First-principles data

[DFT (PBE)] orthorhombic Ga1 In1 Sb2 (#26): formation energy from the elements = -0.12 eV/atom
[DFT (PBE)] AuNiSn2 (P-6m2), -1.2% biaxial strain in the (0001) plane: ε⊥ (normal to the (0001) plane) = 1.222 %
[PBE+D3(BJ)] monoclinic Bi8 In1 Li1 Te14 (#10), uniaxial strain ∥ [010]: -4.5%: average volume per atom = 31.7 Å³/atom
[DFT (PBE)] trigonal Co2 Ni1 Si3 (#164): average volume per atom = 10.9 Å³/atom